With LDA on r2SCAN+rVV10 geometries, we obtain for an isolated slab with 6 metal-atom layers built from bulk P21/c Hf₀.₅Zr₀.₅O₂ in the (100) orientation (Hf and Zr in alternate planes, with 2 H2O taken up on each face per 27 Å² cell) (remark: not checked against measurements; sensitive to the arrangement of H) a vacuum-level difference ΔE_vac between the two sides (absolute value) of 0.00 eV.

With PBEsol on r2SCAN+rVV10 geometries, we obtain for an isolated slab with 5 metal-atom layers built from bulk P21/c ZrO₂ in the (111) orientation (with 1 H2O taken up on each face per 49 Å² cell) (remark: not checked against measurements; sensitive to the arrangement of H) a vacuum-level difference ΔE_vac between the two sides (absolute value) of 0.00 eV.

With HSE06 on r2SCAN+rVV10 geometries, we obtain for a free-standing (100) slab of polar orthorhombic (Pca21) HfO₂ with 6 cation layers (polar axis c, with 4 H2O taken up on each face per 25 Å² cell) (remark: not checked against measurements; some molecules are loosely bound and turn easily; sensitive to the arrangement of H) a vacuum-level difference ΔE_vac between the two sides (absolute value) of 0.01 eV and a ΔIP vs. bare film (bulk VBM reference, mean of both surfaces) of -2.40 eV.

Calculations on a freestanding anatase (I41/amd) TiO₂ (112) slab with 6 cation layers (with 3 H2O taken up on each face per 29 Å² cell) with LDA on r2SCAN+rVV10 geometries (remark: not checked against measurements; some molecules are loosely bound and turn easily; sensitive to the arrangement of H) yield a vacuum-level difference ΔE_vac between the two sides (absolute value) of 0.01 eV.

Calculations on a freestanding (10-10)-oriented film of wurtzite GaN (P63mc, 6 cation layers thick) (2×1 cell, with 1 NH3 taken up on each face per 33 Å² cell) with LDA on r2SCAN+rVV10 geometries (remark: not checked against measurements; sensitive to the arrangement of H) yield a vacuum-level difference ΔE_vac between the two sides (absolute value) of 0.00 eV.